Calculated properties

Formula & Functional & Remark & Result \\
\hline
4H-SiC covered by a-Ho$_2$Ti$_2$O$_7$ & r2SCAN with hybrid band edges & a learned potential made the glass; this method failed a lab check: barrier for electrons; 4f levels left out & conduction-band offset (Ho$_2$Ti$_2$O$_7$ minus 4H-SiC) -0.034 eV \\
R-3m Bi$_2$GeTe$_4$(0001) deposited on Pnma BiF$_3$(100) & r2SCAN+rVV10 & - & work per unit area to separate the interface into two free surfaces 0.34 J/m²; closest atomic contact across the interface 3.27 Å; dipole potential step across the interface -0.24 eV \\
R-3m KLaTe$_2$(10-14) deposited on Fm-3m LaP(100) & r2SCAN+rVV10 & - & work per unit area to separate the interface into two free surfaces 0.56 J/m²; closest atomic contact across the interface 3.15 Å; dipole potential step across the interface 0.25 eV \\
PtSeS on PdS2 & r2SCAN+rVV10 & - & areal binding energy 16.11 meV Å⁻²; van der Waals gap 3.159 Å; interlayer dipole step 0.193 eV \\
P6$_3$/mmc AuSn(0001) deposited on Imm2 Cu$_2$GeTe$_3$(101) & r2SCAN+rVV10 & - & closest atomic contact across the interface 2.54 Å \\
amorphous Zr0.6Ta0.4O2.2 on Si & dielectric-dependent PBE0 & a learned potential made the glass; this method failed its lab check & calculated insulator bandgap E$_g$ 5.487 eV \\
Pm-3m Ti$_3$AlN(100) deposited on Pm-3m LaAlO$_3$(110) & r2SCAN+rVV10 & - & closest atomic contact across the interface 1.80 Å; dipole potential step across the interface 0.94 eV \\
P4/nmm PaAs$_2$(001) deposited on P4/nmm LaOCl(001) & r2SCAN+rVV10 & - & closest atomic contact across the interface 2.87 Å; dipole potential step across the interface 0.17 eV \\